Simulation summary

compound, space group, system, theory, result
Li6NiB4O10, P-1, -, PBE+U, maximum site-projected spin moment 1.800 μ_B
AlGaNAs, No. 156, (0001) plane strained biaxially by -1%, GGA-PBEsol, strain along the (0001) plane normal 0.523 %
CrLu2N2O2, No. 187, P = 3 GPa, MS2, density of states N(E) averaged over approximately EF ± 0.2 eV 0.125 states/eV per atom; spin polarization near the Fermi level 23.82 %; maximum site-projected spin moment 1.860 μ_B
ReTiS4, -, freestanding sheet, GGA-PBEsol, E_vac − EF 5.87 eV